When a thulium-on-strontium substitution in Sr3Sc2O6 (space group I4/mmm) (site 2a at 0 0 0, in the growth that favours it most) is calculated with r2SCAN with HSE06 band edges, the formation energy (charge +1, Fermi level at VBM) is -3.16 eV and the formation energy (charge 0, Fermi level at VBM) is 0.85 eV.
We ran HSE06 on the (11-1) surface of C20H12Cd3N14S6 (space group P-1) (ending in S over S and HS, from the bulk band edges) and found that its CBM depth below vacuum is 3.59 eV.
When the hafnium vacancy in Hf3SnO8 (space group P2) (site 1a at 0 0 0, in the growth that favours it most) is calculated with r2SCAN with HSE06 band edges, the formation energy (charge -3, Fermi level at VBM) is 13.76 eV and the formation energy (charge -4, Fermi level at VBM) is 16.07 eV.
We ran HSE06 on RhGeS3 (space group C2/m) and found that its calculated bandgap in the monolayer limit is 1.38 eV.